Calculated properties

gas-phase reaction Mn(SiH3)(CO)5 → Mn(CO)5 + SiH3 by a collision-limit estimate on CCSD(T)//PBE0-D3(BJ) (remark: not checked against measurements; a large T1 diagnostic) -> upper bound on log10(k∞/s⁻¹) at 200 °C -11.8, upper bound on log10(k∞/s⁻¹) at 300 °C -6.6, upper bound on log10(k∞/s⁻¹) at 400 °C -3.0
amorphous InGaZnO_x (In/Ga/Zn molar ratio 2/1/1), Zn atom (bonded to 3 O and 1 H; to 4 O without the defect; 1.73 Å from the defect) at interstitial H (charge -1; as H on metal; nearest metals Zn at 1.6 Å, Zn at 1.7 Å, In at 2.6 Å, Ga at 2.9 Å and Zn at 3.2 Å) by r2SCAN (remark: such values missed their lab check; a learned potential made the glass; usually not the lowest form at this charge; includes a lasting rearrangement of the glass) -> ⁶⁷Zn quadrupole coupling C_Q (eQV_zz/h) -26.7 MHz, quadrupolar asymmetry parameter ηQ 0.55
C2H2 adsorbed on α-quartz SiO2(0001) with 9.7 geminal silanols per nm², coverage 0.70 per nm², intact by r2SCAN+rVV10 -> vacuum-level change caused by the adsorbate -0.03 eV
HCOOH on clean Mo(110), not dissociated, surface concentration 0.89E14 cm-2 by r2SCAN+rVV10 -> E_def,surf 0.24 eV, deformation energy of the adsorbate 3.39 eV, E_int between the deformed adsorbate and surface -5.56 eV, nonlocal dispersion contribution to the adsorption energy -0.32 eV, ΔE_ZPE on adsorption 0.00 eV, harmonic wavenumber of the highest-frequency adsorbate mode 3634 cm^-1